First-principles data

The reaction CoCp2 → C10H9Co* + H* (by C-H scission; CoCp2 = bis(cyclopentadienyl)cobalt) at a full inhibitor layer of acetylacetone (enol) (bound by Hacac → C5H7O2* + ½ H2; 2.7 per nm²), less one molecule per cell, on Cu(111) (clean surface) (1.48 nm² cell) was studied in optB88-vdW//r²SCAN+rVV10 (remark: not checked against measurements; the inhibitors move aside, over an unknown barrier), where its saddle-point energy relative to the isolated reactants equals 0.08 eV, its activation barrier from the adsorbed state equals 1.33 eV, its shift of the transition-state energy by the inhibitor, inhibited less uninhibited surface, each at its best site equals 0.07 eV and its reaction energy with the products still adsorbed, referenced to the separated reactants equals -0.78 eV.
The reaction O-[C6H11]* + MoO2Cl2 → O-MoOCl2(O[C6H11])* at a full inhibitor layer of 3-hexyne (bound by hexyne + H* → C6H11*; 2.7 per nm²) on amorphous MoO3 with 4.1 OH per nm² (a model of molybdenum's native oxide) (1.46 nm² cell) was studied in HSE06-D3(BJ)//r²SCAN+rVV10 (remark: not checked against measurements; one patch of a glass that a learned potential made), where its saddle-point energy relative to the isolated reactants equals 0.49 eV, its activation barrier from the adsorbed state equals 1.21 eV and its reaction energy with the products still adsorbed, referenced to the separated reactants equals -0.95 eV.
The reaction O-H* + Ru(EtCp)(dmpd) → O-Ru(EtCp)* + Hdmpd (Ru(EtCp)(dmpd) = (2,4-dimethylpentadienyl)(ethylcyclopentadienyl)ruthenium) at a full inhibitor layer of butylphosphonic acid (bound by BuPO3H2 + OH* → PC4H10O3* + H2O; 3.4 per nm²), less one molecule per cell, on amorphous SiO2 surface with an OH density of 4.1 nm⁻² (1.45 nm² cell) was studied in HSE06-D3(BJ)//r²SCAN+rVV10 (remark: not checked against measurements; an unconfirmed saddle; one patch of a glass that a learned potential made; the slab has a lower form), where its saddle-point energy relative to the isolated reactants equals 1.00 eV, its activation barrier from the adsorbed state equals 1.99 eV and its shift of the transition-state energy by the inhibitor, inhibited less uninhibited surface, each at its best site equals 1.56 eV.
The reaction AlMe2(OiPr) → AlC4H10O* + CH3* (AlMe2(OiPr) = isopropoxodimethylaluminium) at a full inhibitor layer of acetic acid (bound by AcOH → C2H3O2* + ½ H2; 7.4 per nm²) on bare W(110) (1.48 nm² cell) was studied in r²SCAN+rVV10 (remark: not checked against measurements; from a constrained structure, not a true saddle), where its saddle-point energy relative to the isolated reactants equals 5.89 eV, its activation barrier from the adsorbed state equals 7.39 eV and its shift of the transition-state energy by the inhibitor, inhibited less uninhibited surface, each at its best site equals 8.87 eV.